Calculated properties

## RuO<sub>3</sub>(OH)* + H* → RuO<sub>3</sub>* + H<sub>2</sub>O* on Ru(10-11)
r²SCAN+rVV10//rev-vdW-DF2 results
remark: this method puts whole depositions too far uphill; a bond is so stretched that an adsorbate may be little more than its pieces
reaction energy for separately adsorbed reactants and products: 0.76 eV

## first transition state in the aqueous oxidation of the Si-Si bond of SiH2(OH)-SiH2F (a cluster model of silicon) by HO2⁻, 3 further explicit waters, etchant at 1 mol/L, multistep oxidation; at this point: Si-O forms and 2 H transfers
B3LYP-D4/C-PCM results
d(Si–Si) for the bond to the leaving group: 2.365 angstrom
modulus of the imaginary frequency ω<sub>i</sub>: 1072 cm-1

## bare Mo(110), Cl atom (in Cl3Si; bonded to Si) of the adsorbed product of the step SiCl4 → SiCl3* + Cl*, coverage 0.89 per nm²
PBEsol ΔSCF on r²SCAN+rVV10 geometries results
remark: not checked against measurements; the product may have lower forms; a charge-transfer final state, so the main line may lie higher
BE(Cl 2p3/2) + Φ(adsorbate-free surface) − BE(Cl 2p3/2, Cl bonded to Si in SiCl<sub>4</sub> gas): -2.72 eV

## Hf<sub>0.5</sub>Zr<sub>0.5</sub>O<sub>2</sub>:Ce (6.25 cat%) in the monoclinic P21/c phase, clamped to the polar phase's (001) plane at +3% biaxial strain, in its own lowest orientation, one quasi-random Hf15Zr15Ce2O64 cell
r²SCAN+rVV10 results
mass density: 7.760 g cm⁻³
ω<sub>eff</sub> of the polar phonons: 331 cm-1

## surface decomposition of CH<sub>2</sub>CHCHCHCCH* to CHCHCHCHCCH* + H* on the Al termination of θ-CuAl<sub>2</sub>(001)
RPBE//rev-vdW-DF2 results
remark: not checked against measurements
reaction energy for separately adsorbed reactants and products: -0.02 eV

## polar o-HfO<sub>2</sub> co-doped on the cation sublattice with Sc (6.25%) and W (3.12%), stress-free, one quasi-random Hf29Sc2WO64 cell
LDA results
average clamped static dielectric constant: 21.8
static k value along the long a-axis at fixed strain: 19.5
static dielectric constant along b at fixed strain: 24.1
ε<sub>33</sub>^S (static, polar axis c): 21.8

## gas-phase dissociation CrO2HEt⁺ (rearranged) → CrO2Et⁺ + H
ωB97M-V//ωB97X-D3(BJ) results
remark: not checked against measurements; unsure, as CCSD(T) disagrees; the double hybrid and the other functionals disagree
0 K dissociation energy: 4.50 eV

## wurtzite ZnO with 25% Be on the cation sublattice, (0001) film at -2% biaxial strain, one quasi-random Zn36Be12O48 cell
LDA results
remark: not checked against measurements; linear only in small strains
longitudinal bulk acoustic wave velocity along the c axis, open circuit: 7.36 km s⁻¹

## Si(100)-(2×1):H,OH (one OH and one H per dimer, every OH on the same side of the row) after substituting F for 3.4 OH per nm², 1.18 nm² cell
r²SCAN+rVV10 results
mean QTAIM (Bader) atomic charge of added F bonded to 1 Si: -0.88 e
d_F-Si (avg.), added F bound to 1 Si: 1.609 angstrom

## Ca and Si co-doped wurtzite GaN (8.33% and 8.33% of cation sites, respectively), (0001) film at -2% biaxial strain, one quasi-random Ga40Ca4Si4N48 cell
r²SCAN+rVV10 results
Ga effective coordination number: 3.9
mean interatomic distance from Ga to its bonded neighbors: 1.927 angstrom
Ca effective coordination number: 4.0
mean interatomic distance from Ca to its bonded neighbors: 2.213 angstrom
Si effective coordination number: 3.9
mean interatomic distance from Si to its bonded neighbors: 1.776 angstrom

## NiSi [Pnma], randomly placed Ge atoms on Si sites, 3.1 per 100 lattice sites, or 6% of the Si sites, atoms at rest, averaged over directions
PBEsol + Kubo-Greenwood results
remark: not checked against measurements; the extrapolation to zero broadening is over 20% unsure; unreliable and perhaps mostly an artifact, as the method gives even the perfect crystal a sizable resistivity
residual resistivity ρ<sub>0</sub>: 2.2 micro-ohm cm
residual resistivity per unit defect concentration: 0.70 μΩ cm per % of sites

## pristine Ir(111), Si atom (in H3NSi3; bonded to H and N, and to 2 Ir of the surface; one of 2 alike) of reacted trisilylamine (split into H3NSi3 (on Ir) and 6 × H (on Ir)), coverage 0.98 per nm²
r²SCAN on r²SCAN+rVV10 geometries results
remark: other products may be lower
ground-state Bader charge of Si: 2.31 e
Bader atomic charge q(Si) in the core-hole final state, hole charge counted: 1.18 e
gain in QTAIM electron population of the adsorbate due to the core hole (exaggerates the charge transfer): 1.76

## ZrO<sub>2</sub>:Al (Pca2₁, 6.25% cation-site substitution, 1.56% of O sites vacant for charge balance), clamped to the polar phase's (111) plane at +2% biaxial strain, in its own lowest orientation, one quasi-random Zr30Al2O63 cell
HSE06 on r²SCAN+rVV10 geometries results
remark: not checked against measurements; the polar phase is strongly distorted; the best-oriented polar phase is strongly distorted
energy relative to the polar orthorhombic Pca2_1 film: 0.0 meV per formula unit

## CaTiO<sub>3</sub> (perovskite, 8 f.u. cell, 4 La in place of Ca, 4 Al in place of Ti), one quasi-random cell, stress-free, space group P1, pseudocubic axes a ≤ b ≤ c, single domain at 0 K and fixed strain
LDA results
remark: the same calculation in r2SCAN+rVV10 missed its lab check; the perovskite cell's tilts and polarity may come from its cation order; r2SCAN+rVV10 overestimates undoped CaTiO3's permittivity
Tr(ε<sub>static</sub>)/3: 41.4
total (electronic + ionic) dielectric constant along a: 42.2
zero-frequency dielectric constant for E ∥ b: 37.8
static k value in the c direction: 44.1

## SiF2 adsorbed on Co/Si-terminated CoSi2(110)
RPBE//rev-vdW-DF2 results
remark: the same calculation in rev-vdW-DF2 missed its lab check
adsorption energy ΔE<sub>ads</sub> (exothermic negative): -1.50 eV
ΔE<sub>form</sub> with HF, SiH<sub>4</sub> and H<sub>2</sub> gases as the energy reference: -2.39 eV

## gas-phase reaction WBr4 + SiH4 → WHBr3 + SiH3Br
PBE0-D3(BJ) results
remark: not checked against measurements
heat of reaction at 298 K (ΔH, negative if exothermic): 36.7 kJ mol⁻¹
reaction entropy at 298 K and 1 bar: 35 J/(mol K)